According to SevenNet-l3i5 (machine-learned potential), a freestanding sheet of molybdenum sulfide MoS₂ (ε_biax = +1.6% in plane) (remark: without LO-TO splitting) has a highest zone-center phonon frequency of 458 cm-1.

At the PET-OMat-S (machine-learned potential) level, trigonal C1 N5 Ta2 W4 (P3m1) (remark: without LO-TO splitting) shows a highest zone-center phonon frequency of 681 cm-1.

According to PBE, Sn3SiGe4 (P3m1) (remark: without LO-TO splitting) has a highest zone-center phonon frequency of 344 cm-1.

According to SevenNet-0 (machine-learned potential), AlNbO4 (P21) (remark: without LO-TO splitting) has a highest zone-center phonon frequency of 917 cm-1.